Simulation summary

[r²SCAN] AgNa3Pu2S6 in C2/m: hole mass along the b-axis = 0.99 m_0, m* of holes at 6° from the a-axis = 1.5 m_0, valence-band hole effective mass at an angle of 6° to the reciprocal axis c* = 5.5 m_0
[r2SCAN+rVV10] Ce2Cl2Pb in P-3m1: basal-plane hole effective mass = 1.1 m_0, hole effective mass along c = 7.4 m_0